r²SCAN gives Ru2Ir9Ni (P4/mmm) a near-Fermi-level density of states (DOS, window half-width ≈ 0.4 eV) of 0.944 states/eV per atom.